{"formula": "FeCu2Ga3", "sg": "P4/mmm", "xc": "HSE06 hybrid DFT", "remark": "doubtful: a missing or small moment may come from starting with too little spin, or none", "density of states within about 0.4 eV of the Fermi level [states/eV per atom]": 0.163}
{"formula": "Au3Ag3In2", "sg": "P3m1", "case": "neutral V_{In} center (next to 3 Ag and 6 In), 32-atom simulation cell, with respect to the elemental phases", "xc": "HSE06 hybrid DFT", "remark": "doubtful: it includes the strain energy of another functional's geometry", "formation energy [eV]": -0.21}